First-principles data

| Compound | Space group | Case | Method | Proportion of lattice thermal conductivity due to intermode tunnelling at 300 K (Boltzmann transport, ML interatomic potential, modified mass for one element) [%] | Four-phonon scattering fraction for heat-carrying phonons at 300 K (BTE, MLIP, one element's mass changed) [%] | κ-weighted median phonon MFP at 300 K with mass substitution on one element (Boltzmann transport, ML force field) [nm] | κL along a at 300 K (MLIP + BTE, one element's mass changed) [W m-1 K-1] | BTE-calculated LTC along the b axis at 300 K using a machine-learned force field with one element assigned a different mass [W m-1 K-1] | c-axis κL at 300 K (MLIP, phonon BTE, one element's mass modified) [W m-1 K-1] |
|---|---|---|---|---|---|---|---|---|---|
| CaCe4Nb2O12 | C2/m | temperature: 300, mass of: Ca, mass: 140.0 | Boltzmann equation in PET-OMat, on a structure that the potential relaxed and DFT didn't, with Ca's mass set to 140 | 12.03 | 5.4 | 22.9 | 3.02 | 3.50 | 2.87 |
| yttrium tantalate | P2/c | temperature: 300, mass of: Y, mass: 175.0 | Boltzmann equation in PET-MAD, on a structure that the potential relaxed and DFT didn't, with Y's mass set to 175 | 4.71 | 2.9 | 23.8 | 7.64 | 4.64 | 7.73 |
| LiMnVO4 | Cmcm | temperature: 300, mass of: Li, mass: 63.5 | Boltzmann equation in PET-OMat, on a structure that the potential relaxed and DFT didn't, with Li's mass set to 63.5 | 15.00 | 15.0 | 11.0 | 2.05 | 2.94 | 2.91 |